Calculated properties

At the GGA-PBEsol level, tetragonal Hf2SnGeO8 in I-4m2 shows a length of lattice vector a of 6.726 angstrom, a lattice parameter c of 6.519 angstrom, a mass per unit volume of 7.615 g/cm³, an average distance from each atom to its closest neighbor of 1.890 angstrom and an average bond length from Ge to its 4 closest atoms of 1.765 angstrom. According to GGA-PBEsol, a freestanding sheet of H2MnO2 has a length of lattice vector a of 3.292 angstrom, a vertical distance between the top and bottom atoms of 4.042 angstrom and an average bond length from Mn to its 6 closest atoms of 2.172 angstrom. At the PBE+D3(BJ) level, an As-for-S substitution in trigonal HfZrS2Se2 in P-3m1 (on 1 of 8 sublattice sites) shows a length of lattice vector a of 3.661 angstrom, a lattice parameter c of 11.70 angstrom, a mean dopant–neighbour distance over the 3 closest atoms of 2.670 angstrom and a relative change in volume per atom of -1.340 %. At the r²SCAN level, a Ge-for-Sb substitution (next to 2 Ga and 2 In) in orthorhombic InGa2AlSb4 in Pmm2 (25% Ge doping) shows a length of lattice vector a of 4.249 angstrom, a unit cell dimension b of 4.307 angstrom, a lattice parameter c of 12.64 angstrom, a mean dopant–neighbour distance over the 4 closest atoms of 2.576 angstrom and a relative change in volume per atom of -5.225 %. At the GGA-PBE level, a Sc-for-Zr substitution in orthorhombic ZrNbSi2 in Pmc21 (12.5% Sc doping) shows a length of lattice vector a of 3.760 angstrom, a unit cell dimension b of 5.187 angstrom, a lattice parameter c of 6.787 angstrom, a mean dopant–neighbour distance over the 7 closest atoms of 2.717 angstrom and a relative change in volume per atom of -0.113 %. At the PBE+D3(BJ) level, Re substituting for Mo (site 1 of 2) in Sn2Mo2S7Se in P3m1 (25% Re) shows a length of lattice vector a of 3.383 angstrom, a lattice parameter c of 23.99 angstrom, a mean dopant–neighbour distance over the 6 closest atoms of 2.415 angstrom and a relative change in volume per atom of 0.258 %. At the GGA-PBEsol level, a slab model of the (100) surface of RuCoGeSi (slab thickness of about 14 Å, surface indexed in the ordered cell) shows a length of lattice vector a of 4.647 angstrom, a unit cell dimension b of 4.678 angstrom, an average distance from each atom to its closest neighbor of 2.326 angstrom and a vertical distance between the top and bottom atoms of 12.87 angstrom. According to PBE+D3(BJ), trigonal WMo3Se6Te2 in P3m1 has a length of lattice vector a of 3.327 angstrom and a lattice parameter c of 25.95 angstrom.